{"formula": "PdSi4O9N2", "sg": "P-1, #2", "case": "element: N, hole: whole", "xc": "r2SCAN, with a whole hole", "first inflection of the N K edge with a whole hole [eV]": 400.9, "first peak of the N K edge with a whole hole [eV]": 401.3, "cross-section at the first peak of the N K edge with a whole hole [Mb]": 9.429, "tallest peak of the N K edge with a whole hole [eV]": 401.3}
{"formula": "Cs2NO3Br", "sg": "Imm2, #44", "case": "element: N, hole: whole", "xc": "r2SCAN, with a whole hole", "first inflection of the N K edge with a whole hole [eV]": 404.2, "first peak of the N K edge with a whole hole [eV]": 404.5, "cross-section at the first peak of the N K edge with a whole hole [Mb]": 6.459, "tallest peak of the N K edge with a whole hole [eV]": 404.5}